Calculated properties

Task: estimate the HSE06 result for a hexagonal PtIrMg$_{4}$Si$_{2}$(11$\bar{2}$0) slab (P$\bar{6}$m2, No. 187) (10.5 Å slab).
Answer: vacuum work function 4.32 eV

Task: estimate the PBEsol result for orthorhombic RuLa$_{3}$ (Pnma, No. 62).
Answer: density of states within about 0.4 eV of the Fermi energy 1.137 states/eV per atom